DFT results

When Pca2₁ HfO2 with Zr on 50% of cation sites, the dopants filling neighbouring cation planes one after another along b (stress-free Hf16Zr16O64 supercell, uniform polarization switching through the Pbcm phase, oxygen passing through the cation planes) is calculated with LDA (remark: the same calculation in r2SCAN+rVV10 missed its lab check; real films switch at far lower fields), the forward intrinsic coercive field (maximum-slope estimate from the switching path) is 16.2 MV/cm and the intrinsic E_c from the steepest slope of the path (backward) is 16.2 MV/cm. We ran GGA-PBEsol on polar orthorhombic (Pca21) HfO2 with Ca on 3.12% of the cation sites and compensating vacancies on 1.56% of the O sites ((001) film at 0% biaxial strain, one quasi-random Hf31CaO63 cell, uniform polarization reversal with the polar and spacer layers swapping roles) (remark: the same calculation in r2SCAN+rVV10 missed its lab check; real films switch at far lower fields) and found that its forward intrinsic coercive field (maximum-slope estimate from the switching path) is 25.2 MV/cm and its intrinsic E_c from the steepest slope of the path (backward) is 17.4 MV/cm. When polar orthorhombic (Pca21) HfO2 with La on 3.12% of the cation sites and Nb on 3.12% of the cation sites (stress-free, one quasi-random Hf30LaNbO64 cell, uniform polarization reversal with the polar and spacer layers swapping roles) is calculated with GGA-PBEsol (remark: the same calculation in r2SCAN+rVV10 missed its lab check; another path to the same state is lower; real films switch at far lower fields), the forward intrinsic coercive field (maximum-slope estimate from the switching path) is 13.9 MV/cm and the intrinsic E_c from the steepest slope of the path (backward) is 14.9 MV/cm. When polar orthorhombic (Pca21) ZrO2 with Ce on 6.25% of the cation sites ((001) film at +1% biaxial strain, one quasi-random Zr30Ce2O64 cell, uniform polarization reversal through the tetragonal structure) is calculated with LDA (remark: the same calculation in r2SCAN+rVV10 missed its lab check; real films switch at far lower fields), the forward intrinsic coercive field (maximum-slope estimate from the switching path) is 8.6 MV/cm and the intrinsic E_c from the steepest slope of the path (backward) is 8.2 MV/cm. When wz-AlN:Li,Ti with 4.17% Li and 8.33% Ti as percentages of all cation sites (zero external stress, single Al42Ti4Li2N48 SQS cell, concerted ferroelectric switching via layered hexagonal geometry) is calculated with LDA (remark: the same calculation in r2SCAN+rVV10 missed its lab check; real films switch at far lower fields), the forward intrinsic coercive field (maximum-slope estimate from the switching path) is 18.9 MV/cm and the intrinsic E_c from the steepest slope of the path (backward) is 18.6 MV/cm. When polar orthorhombic (Pca21) Hf0.5Zr0.5O2 with Ti on 6.25% of the cation sites (stress-free, one quasi-random Hf15Zr15Ti2O64 cell, uniform polarization reversal with the polar and spacer layers swapping roles) is calculated with r²SCAN (remark: the same calculation in r2SCAN+rVV10 missed its lab check; another path to the same state is lower; real films switch at far lower fields), the forward intrinsic coercive field (maximum-slope estimate from the switching path) is 9.9 MV/cm and the intrinsic E_c from the steepest slope of the path (backward) is 10.1 MV/cm. When wurtzite Al0.67Sc0.33N with Ga on 16.7% of the cation sites ((0001) film at -2% biaxial strain, one quasi-random Al24Sc16Ga8N48 cell, uniform polarization reversal through the layered hexagonal structure) is calculated with LDA (remark: the same calculation in r2SCAN+rVV10 missed its lab check; real films switch at far lower fields), the forward intrinsic coercive field (maximum-slope estimate from the switching path) is 29.9 MV/cm and the intrinsic E_c from the steepest slope of the path (backward) is 30.1 MV/cm. We ran LDA on the polar Pca2₁ phase of Hf0.5Zr0.5O2 with 6.25 cat.% Ga and compensating vacancies on 1.56% of O sites ((001) film, -2% biaxial strain, Hf15Zr15Ga2O63 SQS cell, homogeneous polarization switching via the tetragonal phase) (remark: the same calculation in r2SCAN+rVV10 missed its lab check; real films switch at far lower fields) and found that its forward intrinsic coercive field (maximum-slope estimate from the switching path) is 11.1 MV/cm and its intrinsic E_c from the steepest slope of the path (backward) is 7.2 MV/cm. When wurtzite Al0.67Sc0.33N with Gd on 4.17% of the cation sites (stress-free, one quasi-random Al30Sc16Gd2N48 cell, uniform polarization reversal through the layered hexagonal structure) is calculated with r2SCAN+rVV10 (remark: this method missed its lab check; real films switch at far lower fields), the forward intrinsic coercive field (maximum-slope estimate from the switching path) is 13.0 MV/cm and the intrinsic E_c from the steepest slope of the path (backward) is 13.8 MV/cm. We ran LDA on the polar Pca2₁ phase of ZrO2 with 3.12 cat.% Ba and compensating vacancies on 1.56% of O sites ((001) layer under equibiaxial strain of -1%, one Zr31BaO63 special quasi-random cell, domain-wall-free switching with interchange of spacer and polar sublayers) (remark: the same calculation in r2SCAN+rVV10 missed its lab check; real films switch at far lower fields) and found that its forward intrinsic coercive field (maximum-slope estimate from the switching path) is 9.3 MV/cm and its intrinsic E_c from the steepest slope of the path (backward) is 7.0 MV/cm. When silicon-doped HfO2 in the polar Pca2_1 phase, Si on 6.25% of cation sites ((001) film, 0% biaxial strain, Hf30Si2O64 SQS cell, homogeneous polarization switching via the tetragonal phase) is calculated with GGA-PBEsol (remark: the same calculation in r2SCAN+rVV10 missed its lab check; the tetragonal structure is distorted; real films switch at far lower fields), the forward intrinsic coercive field (maximum-slope estimate from the switching path) is 12.7 MV/cm and the intrinsic E_c from the steepest slope of the path (backward) is 13.8 MV/cm. We ran GGA-PBEsol on wurtzite-type Al0.75Sc0.25N with lanthanum substituted on 16.7% of the cation sites (zero external stress, single Al28Sc12La8N48 SQS cell, concerted ferroelectric switching via layered hexagonal geometry) (remark: the same calculation in r2SCAN+rVV10 missed its lab check; real films switch at far lower fields) and found that its forward intrinsic coercive field (maximum-slope estimate from the switching path) is 15.0 MV/cm and its intrinsic E_c from the steepest slope of the path (backward) is 23.0 MV/cm.